Computed values

1. Cd₃SSeTe in Imm2, no. 44: LAK computed band gap 1.27 eV